{"formula": "MgZn3O4 (magnesium zinc oxide)", "sg": "Pmc21, no. 26", "case": "N on the O site (N_O) (site 3 of 4), 1 in 16", "xc": "r2SCAN", "lattice constant a [Å]": 3.266, "b [Å]": 11.20, "unit-cell edge length c [Å]": 5.182, "average of the 4 shortest interatomic distances from the doping site [Å]": 1.980, "relative change in mean atomic volume [%]": 0.319}
{"formula": "β-ZnP2", "sg": "P21/c", "xc": "sX-LDA", "calculated max. energy gap near EF [eV]": 1.022, "calculated energy gap between occupied and unoccupied states [eV]": 1.022, "experimental value": "band gap 1.6 eV (black modification (type 2), single crystal, 2 K, from D exciton series, E perpendicular to c)"}
{"formula": "V2Ru3Ge2", "sg": "R3m", "xc": "r2SCAN+SOC", "remark": "doubtful: the gap is so narrow that the bands may be crossed or inverted", "calculated band gap [eV]": 0.04}
{"formula": "Ca2Ni4PAs3", "sg": "P-4m2, no. 115", "xc": "LDA", "density of states within about 0.4 eV of the Fermi energy [states/eV per atom]": 0.600}
{"formula": "Y6Bi5Te (yttrium bismuth telluride)", "sg": "C2/m, no. 12", "case": "(010) surface, 13.2 Å film", "xc": "HSE06", "remark": "doubtful: it includes the strain energy of another functional's geometry", "surface energy σ [J/m²]": 1.06}
{"formula": "Zr3Pd2Zn7 intermetallic", "sg": "C2/m, no. 12", "case": "neutral Pd vacancy (V_Pd), 36-atom cell", "xc": "HISS", "density of states within about 0.4 eV of the Fermi energy [states/eV per atom]": 0.595}
{"formula": "Ba2LaTaO6", "sg": "R-3", "case": "Mg substituting for Ba, 25% Mg", "xc": "HSE06", "lattice constant a [Å]": 5.999, "unit-cell edge length c [Å]": 14.58, "average of the 3 shortest interatomic distances from the doping site [Å]": 2.221, "relative change in mean atomic volume [%]": -5.914}
{"formula": "Mg2Sc2Ag3 intermetallic", "sg": "R-3m, no. 166", "case": "(10-11) surface, 8.1 Å film", "xc": "r2SCAN", "average nearest-neighbor distance [Å]": 2.755, "slab thickness between the outermost nuclei [Å]": 6.503, "shortest interatomic distance [Å]": 2.704}
{"formula": "CaMnCl6 (calcium manganese chloride)", "sg": "C2, no. 5", "case": "two-dimensional crystal, 1 layer", "xc": "HISS", "calculated band gap [eV]": 2.96}
{"formula": "WAlO4 (tungsten aluminum oxide)", "sg": "Cmmm, no. 65", "case": "Lu on the W site (Lu_W), 12.5% Lu", "xc": "rev-vdW-DF2", "density of states within about 0.4 eV of the Fermi energy [states/eV per atom]": 0.073}
{"formula": "AlIn3Ga6P10", "sg": "P1", "xc": "HSE06", "remark": "doubtful", "electron effective mass [mₑ]": 0.37}
{"formula": "pyrite-type SiN2", "case": "Ru on the Si site (Ru_Si), 1 in 16", "xc": "r2SCAN", "net spin magnetisation per cell [μ_B]": 2}
{"formula": "RbNbCl6 (rubidium niobium chloride)", "sg": "R-3m, no. 166", "xc": "HSE06", "lattice constant a [Å]": 10.02, "unit-cell edge length c [Å]": 8.736, "calculated density [g/cm3]": 2.566, "average nearest-neighbor distance [Å]": 2.505, "shortest interatomic distance [Å]": 2.354}
{"formula": "Mg6Ir4ZnCdSi4", "sg": "Cm, no. 8", "xc": "r2SCAN", "formation energy [eV/atom]": -0.60}
{"formula": "Zr5Sb3P", "sg": "P63/mcm, no. 193", "xc": "r2SCAN+SOC", "density of states within about 0.4 eV of the Fermi energy [states/eV per atom]": 0.540}
{"formula": "TiTa2W3 intermetallic", "sg": "P4/mmm, no. 123", "xc": "PBEsol", "density of states within about 0.4 eV of the Fermi energy [states/eV per atom]": 1.030}
{"formula": "AgCrTe2 (silver chromium telluride)", "sg": "R-3m, no. 166", "case": "(10-10) surface, 4.5 Å film", "xc": "MS1", "net spin moment [Bohr magnetons per atom]": 0.80}
{"formula": "BeP2 (beryllium phosphide)", "sg": "C2/c, no. 15", "case": "Rh on the P site (Rh_P) (site 1 of 5), 1 in 16", "xc": "r2SCAN", "substitution energy [eV]": 1.31}
{"formula": "Cs2CaI4", "sg": "I4/mmm", "xc": "r2SCAN", "mean atomic volume [A^3/atom]": 51.8}
{"formula": "BaCa3Pd", "sg": "I4mm", "case": "(100) surface, 5.7 Å film", "xc": "HSE06", "remark": "doubtful: the gap is so narrow that the bands may be crossed or inverted", "calculated band gap [eV]": 0.07}
{"formula": "AsTeS2", "sg": "P1, no. 1", "xc": "HLE16", "calculated max. energy gap near EF [eV]": 0.937, "calculated energy gap between occupied and unoccupied states [eV]": 0.937}
{"formula": "ScInO (scandium indium oxide)", "sg": "R-3m, no. 166", "case": "(10-11) surface, 5.9 Å film", "xc": "PBEsol", "workfunction [eV]": 3.63}
{"formula": "Ta2TiSi2C5", "sg": "P3m1, no. 156", "case": "N on the C site (N_C) (next to 4 Si), 1 in 15", "xc": "PBEsol", "density of states within about 0.4 eV of the Fermi energy [states/eV per atom]": 0.396}
{"formula": "Al4PAsSb2", "sg": "P3m1, no. 156", "case": "neutral Al vacancy (V_Al) (next to 3 P and 1 Sb), 32-atom cell", "xc": "PBEsol+SOC", "remark": "doubtful: the moment doesn't fit the electron count, so bands are partly filled on this k-mesh", "calculated max. energy gap near EF [eV]": 0.373, "calculated energy gap between occupied and unoccupied states [eV]": 0.000}
{"formula": "YCoSi (yttrium cobalt silicide)", "sg": "P4/nmm, no. 129", "case": "(100) surface, 3.9 Å film", "xc": "HSE06", "density of states within about 0.2 eV of the Fermi energy [states/eV per atom]": 0.621}
{"formula": "Pb6Se5 (lead selenide)", "sg": "C2/m, no. 12", "case": "In on the Pb site (In_Pb) (site 2 of 2), 1 in 18", "xc": "r2SCAN", "remark": "doubtful: the cells may differ in a second way, such as a distortion that only some of them made, so their differences needn't come from the stated change", "substitution energy [eV]": 0.14}
{"formula": "TiS (titanium sulfide)", "sg": "P63/mmc, no. 194", "case": "Zr on the Ti site (Zr_Ti), 1 in 18", "xc": "MS-PBEl", "density of states within about 0.4 eV of the Fermi energy [states/eV per atom]": 0.576}
{"formula": "LaFeSi2 (lanthanum iron silicide)", "sg": "Cmcm, no. 63", "case": "(001) surface, 10.0 Å film", "xc": "SCAN+rVV10", "density of states within about 0.2 eV of the Fermi energy [states/eV per atom]": 0.519, "spin polarization near the Fermi level [%]": -22.49, "maximum atom-resolved spin moment [μ_B]": 2.094}
{"formula": "hexagonal WO3", "sg": "P6/mmm, no. 191", "case": "Pt on the W site (Pt_W), 16.7% Pt", "xc": "TASK", "net spin magnetisation per cell [μ_B]": 1.998, "maximum atom-resolved spin moment [μ_B]": 0.606}
{"formula": "Hf6RuAl2 intermetallic", "sg": "P-62m, no. 189", "case": "neutral Ru-on-Hf antisite (Ru_Hf) (13-fold site), 27-atom cell, from the pure elements", "xc": "AM05", "remark": "doubtful: it includes the strain energy of another functional's geometry", "E_form [eV]": 0.73}
{"formula": "Pd8AuSn6 intermetallic", "sg": "R-3, no. 148", "case": "Zn on the Pd site (Zn_Pd) (12-fold site), 1 in 16", "xc": "PET-OMat-S (machine-learned potential)", "substitution energy [eV]": -0.15}
{"formula": "BaMg2AgGa intermetallic", "sg": "I4mm, no. 107", "case": "(100) surface, 4.7 Å film", "xc": "HSE06", "remark": "doubtful: it includes the strain energy of another functional's geometry", "surface energy σ [J/m²]": 0.71}